Simulation summary

ZnAlCl4 (P-1) by optB88-vdW (remark: doubtful: it includes the strain energy of another functional's geometry) -> E_form -1.52 eV per atom
PbB2HfO6 (R-3) by HSE -> E_form -2.61 eV per atom
ordered Ba0.5Sr0.5Ag2S2 (C2/m) by r²SCAN -> E_form -1.07 eV per atom
Eu2Co4AsP3 (Amm2) by GGA-PBEsol -> E_form -0.95 eV per atom
Sr3AsBr3 (Pm-3m) by PET-MAD-S 1.6 (machine-learned potential) -> E_form -2.21 eV per atom
SrLaIr4 (F-43m) by r²SCAN-L -> E_form -0.59 eV per atom
Cs2Mg3SiAs4 (C222) by r²SCAN -> E_form -0.73 eV per atom
HfZrTaCu (I4/mmm) by rev-vdW-DF2 (remark: doubtful: it includes the strain energy of another functional's geometry) -> E_form 0.05 eV per atom
Rh2CdIn3 (Fmmm) by mBEEF -> E_form -0.41 eV per atom
Ti4CuAl3 (P3m1) by r²SCAN+SOC -> E_form -0.10 eV per atom
LaLu3Te4F4 (Imm2) by SevenNet-0 (machine-learned potential) -> E_form -2.48 eV per atom
Ag2CdVS2Te2 (Fmm2) by PET-OMat-S (machine-learned potential) -> E_form -0.31 eV per atom
Cu4Zn2Sn2SeS7 (Pm) by PBEsol+D3(BJ) (remark: doubtful: it includes the strain energy of another functional's geometry) -> E_form -0.50 eV per atom
PbSn2ZnTe4 (C2/m) by DFT-LDA -> E_form -0.24 eV per atom
IrNiCu (P3m1) by optB88-vdW -> E_form 0.07 eV per atom
Y5Pb2O12 (C2/m) by GGA-PBEsol -> E_form -2.59 eV per atom
ordered BeSe0.25S0.75 (Amm2) by GGA-PBEsol -> E_form -0.96 eV per atom
LaInS2 (R-3m) by PET-MAD-S 1.6 (machine-learned potential) -> E_form -1.50 eV per atom
InB3AsBi3 (Amm2) by MACE-MPA-0 (machine-learned potential) -> E_form 0.56 eV per atom
ordered Ge0.875Si0.125 (P-43m) by r²SCAN -> E_form 0.00 eV per atom
K2Na2ThS4 (C2/m) by HSE (remark: doubtful: it includes the strain energy of another functional's geometry) -> E_form -1.62 eV per atom
Zn3PCl2I (Pm) by PBEsol+D3(BJ) (remark: doubtful: it includes the strain energy of another functional's geometry) -> E_form -0.71 eV per atom
Cd2GeTe4 (I-4) by HSE -> E_form -0.36 eV per atom
ordered Ga0.8Al0.2P (Imm2) by DFT-LDA -> E_form -0.47 eV per atom
Tl3TeBr (C2/m) by OFR2 (remark: doubtful: it includes the strain energy of another functional's geometry) -> E_form -0.53 eV per atom
B7NP6 (I-4m2) by r²SCAN -> E_form -0.40 eV per atom
HfTi2VN4 (P3m1) by r²SCAN -> E_form -1.60 eV per atom
SrYAgSSe2 (Cmcm) by DFT-LDA (remark: doubtful: it includes the strain energy of another functional's geometry) -> E_form -1.62 eV per atom
ZrAgGa (F-43m) by PET-OMat-S (machine-learned potential) -> E_form -0.13 eV per atom
YZrPb (P4/nmm) by HSE -> E_form -0.57 eV per atom
Y6InGa2P3 (C2/m) by r²SCAN -> E_form -1.18 eV per atom
ordered ZnS0.25Se0.25Te0.5 (R3m) by DFT-LDA -> E_form -0.40 eV per atom